Computed values

gaseous La(OMe), name: methoxolanthanum by binary-encounter-Bethe (BEB) theory on G0W0 levels//ωB97X-D3(BJ) (remark: not checked against measurements) -> total electron-impact ionization cross section at the peak 13.2 Å², electron energy at the ionization cross section maximum 53 eV
gaseous Co(acac)3, name: tris(acetylacetonato)cobalt by binary-encounter-Bethe (BEB) theory on G0W0 levels//ωB97X-D3(BJ) (remark: not checked against measurements) -> total electron-impact ionization cross section at the peak 52.7 Å², electron energy at the ionization cross section maximum 82 eV
gaseous IrCl, name: iridium monochloride by binary-encounter-Bethe (BEB) theory on G0W0 levels//ωB97X-D3(BJ) (remark: not checked against measurements) -> total electron-impact ionization cross section at the peak 11.1 Å², electron energy at the ionization cross section maximum 66 eV
gaseous Hf(OMe)4(py), name: tetramethoxo(pyridine)hafnium by binary-encounter-Bethe (BEB) theory on G0W0 levels//ωB97X-D3(BJ) (remark: not checked against measurements) -> total electron-impact ionization cross section at the peak 38.5 Å², electron energy at the ionization cross section maximum 78 eV
gaseous PCl2(SMe), name: dichloro(methanethiolato)phosphine by binary-encounter-Bethe (BEB) theory on G0W0 levels//ωB97X-D3(BJ) (remark: this method missed its lab check) -> total electron-impact ionization cross section at the peak 17.3 Å²
gaseous RuF(NH2), name: amidofluororuthenium by binary-encounter-Bethe (BEB) theory on G0W0 levels//ωB97X-D3(BJ) (remark: not checked against measurements) -> total electron-impact ionization cross section at the peak 10.0 Å², electron energy at the ionization cross section maximum 85 eV
gaseous ZrCl4(AsH3), name: (arsine)tetrachlorozirconium by binary-encounter-Bethe (BEB) theory on G0W0 levels//ωB97X-D3(BJ) (remark: not checked against measurements) -> total electron-impact ionization cross section at the peak 23.1 Å², electron energy at the ionization cross section maximum 66 eV
gaseous AlH(iBu), name: hydrido(isobutyl)aluminium by binary-encounter-Bethe (BEB) theory on Hartree-Fock orbitals with an ωB97M-V threshold (remark: this method missed its lab check) -> total electron-impact ionization cross section at the peak 14.7 Å²
gaseous Fe(chd)(CO)3, name: tricarbonyl(1,3-cyclohexadiene)iron by binary-encounter-Bethe (BEB) theory on G0W0 levels//ωB97X-D3(BJ) (remark: not checked against measurements) -> total electron-impact ionization cross section at the peak 28.1 Å², electron energy at the ionization cross section maximum 85 eV
gaseous WOBr3, name: tribromooxotungsten by binary-encounter-Bethe (BEB) theory on G0W0 levels//ωB97X-D3(BJ) (remark: not checked against measurements) -> total electron-impact ionization cross section at the peak 18.5 Å², electron energy at the ionization cross section maximum 67 eV
gaseous Ge(vinyl), name: vinylgermanium by binary-encounter-Bethe (BEB) theory on G0W0 levels//ωB97X-D3(BJ) (remark: this method missed its lab check) -> total electron-impact ionization cross section at the peak 9.71 Å²
gaseous ZnCl2(CO), name: carbonyldichlorozinc by binary-encounter-Bethe (BEB) theory on G0W0 levels//ωB97X-D3(BJ) (remark: this method missed its lab check) -> total electron-impact ionization cross section at the peak 12.2 Å²
gaseous InMe3(NHMe2), name: (dimethylamine)trimethylindium by binary-encounter-Bethe (BEB) theory on Hartree-Fock orbitals with an ωB97M-V threshold (remark: this method missed its lab check) -> total electron-impact ionization cross section at the peak 21.6 Å²
gaseous Ga(tBu)2, name: bis(tert-butyl)gallium by binary-encounter-Bethe (BEB) theory on G0W0 levels//ωB97X-D3(BJ) (remark: this method missed its lab check) -> total electron-impact ionization cross section at the peak 27.9 Å²